DFT results

Crystal & Space group & System & Method & Remark & Result \\
\hline
β-Ga2O3 & C2/m & Cl on O's site, threefold (two octahedral Ga neighbors) O site, charge +1, no free-carrier scattering, 1e20 defects/cm³, averaged over directions & HSE06 (partly with r2SCAN force constants) + T-matrix and Boltzmann transport & the same calculation in r2SCAN missed its lab check on dopants that give free carriers & phonon thermal conductivity at 300 K with the defect's mass mismatch but unchanged force constants 16.1 W/m·K \\
α-aluminium oxide & - & Sb atom occupying an Al lattice site, neutral defects, 1 × 10²⁰ cm⁻³, directionally averaged & r2SCAN + T-matrix and Boltzmann transport & this method missed its lab check; may not be converged in the phonon mesh & phonon thermal conductivity at 300 K with the defect's mass mismatch but unchanged force constants 30.1 W/m·K; κ_lat at 300 K with the defect modeled as a pure force-constant perturbation 32.3 W/m·K \\
C & Fd-3m & Ga on C's site, charge -1, no free-carrier scattering, 1e20 defects/cm³ & HSE06 (partly with r2SCAN force constants) + T-matrix and Boltzmann transport & the same calculation in r2SCAN missed its lab check on dopants that give free carriers & 300 K lattice thermal conductivity with phonon MFPs boundary-limited to 20 nm 64.0 W/m·K; 300 K lattice thermal conductivity with phonon MFPs boundary-limited to 100 nm 173 W/m·K; 300 K lattice thermal conductivity with phonon MFPs boundary-limited to 1000 nm 329 W/m·K \\
cubic gallium(III) arsenide & - & Ni atom occupying a Ga lattice site, defect charge -1, spin moment 2 μ_B, concentration 1·10²⁰ cm⁻³, neglecting scattering by free electrons and holes & r2SCAN + T-matrix and Boltzmann transport & this method missed its lab check on dopants that give free carriers; leaves out scattering by the defect's spin or reorientation & phonon thermal conductivity at 300 K with the defect's mass mismatch but unchanged force constants 42.0 W/m·K \\